{"formula": "MgLu3O", "sg": "No. 221", "case": "lattice parameters set to MgLa3O values", "xc": "WC", "near-Fermi-level density of states (DOS, window half-width ≈ 0.2 eV) [states/eV per atom]": 0.841}
{"formula": "AuSnSb", "sg": "P3m1", "case": "at 1.5 GPa", "xc": "DFT-PBEsol", "near-Fermi-level density of states (DOS, window half-width ≈ 0.2 eV) [states/eV per atom]": 0.429, "Fermi-surface average of vF [10⁵ m/s]": 11.41}
{"formula": "RbNaCdF6", "sg": "No. 149", "case": "+4.5% shear deformation between [11-20] and [0001]", "xc": "SCAN+rVV10", "near-Fermi-level density of states (DOS, window half-width ≈ 0.2 eV) [states/eV per atom]": 1.207, "strain energy per atom [meV per atom]": 1.490, "τ [GPa]": 0.558}
{"formula": "NiCu2", "sg": "P-3m1", "case": "+2.25% uniaxial strain along [11-20]", "xc": "DFT (LDA)", "near-Fermi-level density of states (DOS, window half-width ≈ 0.2 eV) [states/eV per atom]": 0.567, "Fermi-surface average of vF [10⁵ m/s]": 4.916, "strain energy per atom [meV per atom]": 3.498, "uniaxial stress σ (positive in tension) [GPa]": 4.357}
{"formula": "Cr2InB", "sg": "No. 194", "xc": "DFT-PBEsol", "near-Fermi-level density of states (DOS, window half-width ≈ 0.2 eV) [states/eV per atom]": 0.907, "spin polarization near EF [%]": 5.96, "Voigt–Reuss–Hill shear modulus [GPa]": 103.3, "Young's modulus (Voigt–Reuss–Hill average) [GPa]": 256.3, "C11 [GPa]": 287.6, "C12 [GPa]": 87.49}
{"formula": "WAl5", "sg": "No. 155", "case": "+3.6% [1-100] uniaxial strain", "xc": "LDA (VWN)", "near-Fermi-level density of states (DOS, window half-width ≈ 0.2 eV) [states/eV per atom]": 0.254}
{"formula": "LuAl2Si2", "sg": "No. 164", "case": "(0001)-plane biaxial strain: +1.6%, cell clamped out of plane", "xc": "DFT-HSE06", "near-Fermi-level density of states (DOS, window half-width ≈ 0.2 eV) [states/eV per atom]": 0.248, "strain energy per atom [meV per atom]": 6.090, "mean in-plane normal stress in the tension-positive convention [GPa]": 2.982}
{"formula": "Ti4MoWC4", "sg": "No. 6", "case": "(001) in-plane biaxial strain of -1.5%", "xc": "DFT-PBEsol", "near-Fermi-level density of states (DOS, window half-width ≈ 0.2 eV) [states/eV per atom]": 0.314, "strain energy per atom [meV per atom]": 7.881, "mean in-plane normal stress in the tension-positive convention [GPa]": -7.745}
{"formula": "ZrPtGe", "sg": "No. 186", "xc": "TM", "near-Fermi-level density of states (DOS, window half-width ≈ 0.2 eV) [states/eV per atom]": 0.270, "energy per atom referenced to the F-43m structure [meV per atom]": -33.05}
{"formula": "AgLaRu2Ge2", "sg": "No. 99", "xc": "DFT-r2SCAN", "near-Fermi-level density of states (DOS, window half-width ≈ 0.2 eV) [states/eV per atom]": 0.280, "direction-averaged Drude plasma frequency [eV]": 2.108, "unscreened plasma energy in the basal plane [eV]": 2.408, "c-axis Drude plasma frequency [eV]": 1.319, "mean ρ0 × λ over crystal directions [10⁻¹⁶ Ω m²]": 37.51, "ρλ figure of merit for basal-plane transport [10⁻¹⁶ Ω m²]": 29.34}
{"formula": "Cu3Ag", "sg": "No. 65", "xc": "DFT-PBEsol", "near-Fermi-level density of states (DOS, window half-width ≈ 0.2 eV) [states/eV per atom]": 0.295, "Fermi-surface average of vF [10⁵ m/s]": 9.714}
{"formula": "CoCuAl2", "sg": "No. 225", "xc": "optB88-vdW", "near-Fermi-level density of states (DOS, window half-width ≈ 0.2 eV) [states/eV per atom]": 0.534, "Fermi-surface average of vF [10⁵ m/s]": 5.445}